| compound | symmetry | case | functional | remark | result |
|---|---|---|---|---|---|
| LuScS2BrCl | Pmm2, orthorhombic | - | rVV10 | - | V/N 26 A^3/atom |
| MnRuAl | P4/nmm, tetragonal | - | LDA | - | V/N 12 A^3/atom |
| SnSc4Se7 | P-3m1, trigonal | - | LDA | - | formation energy per atom -1.5 eV/atom |
| Ba4SiGe | R-3m | - | PET-OMAD-S (machine-learned potential) | - | formation energy per atom -0.4 eV/atom |
| RuPdSi | F-43m, cubic | - | r²SCAN | - | V/N 15 A^3/atom |
| SrCaMg4Al2Sn2 | Amm2, orthorhombic | - | r²SCAN | - | N(E) within ~0.2 eV of E_F 0.247 states/eV per atom |
| Sc3In3GaN7 | R3m, rhombohedral | (0001) biaxial strain, ε = +1% | r²SCAN | without LO-TO splitting | highest-frequency Γ mode without LO–TO splitting 644 cm⁻¹ |
| AlBiO3 | C2/m, monoclinic | (001) biaxial strain, ε = +1% | GW (G₀W₀@r2SCAN) | - | calculated bandgap energy 4.1 eV |
| RbCdIrCl6 | P312 | - | LDA | - | calculated bandgap energy 2.2 eV |
| KAu2PSe4 | I222 | - | r²SCAN | - | formation energy per atom -0.4 eV/atom |
| MoCoP | P-62m, hexagonal | - | r²SCAN | doubtful | basal-plane resistivity due to electron-phonon scattering at 300 K 70.59 μΩ·cm; c-axis electron-phonon resistivity at 300 K 75.80 μΩ·cm; λ_e-ph 0.327; electronic MFP λ_e (T = 300 K) 3.311 nm |
| HfAgSn2 | P4/mmm, tetragonal | - | PET-OMAD-S (machine-learned potential) | - | formation energy per atom -0.2 eV/atom |